Calculated properties

We ran r²SCAN on Cu2GaAlSe2S2 in C2 and found that its ΔEf is -0.74 eV per atom.
We ran r²SCAN on Co3(BO3)2 in Pnnm and found that its ΔEf is -1.78 eV per atom.
We ran r²SCAN+rVV10 on HfTiSe4 in P2/m and found that its ΔEf is -1.41 eV per atom.
We ran r²SCAN on Mn3Pd7 in C2/m and found that its ΔEf is -0.41 eV per atom.
We ran r²SCAN on Zr2RuGa3 in Pm and found that its ΔEf is -0.59 eV per atom.
When RbMg4P3 in R-3m is calculated with r²SCAN+rVV10, the ΔEf is -0.78 eV per atom.
When Rb2SeO4 in Pnma is calculated with r²SCAN, the ΔEf is -1.55 eV per atom. Experimentally, it has a formation enthalpy of -1116.5 kJ/mol (powder, 298.15 K, solution calorimetry).
When KPd4F12 in R-3 is calculated with r²SCAN, the ΔEf is -1.65 eV per atom.
When FePd8 in I4/mmm is calculated with r²SCAN, the ΔEf is -0.10 eV per atom.
We ran r²SCAN on Y5Ir4Ge10 in P4/mbm and found that its ΔEf is -0.84 eV per atom.
We ran PBEsol on SbSiTe3 in R-3 and found that its ΔEf is -0.10 eV per atom.
We ran r²SCAN on La2GdO3 in Immm and found that its ΔEf is -3.02 eV per atom.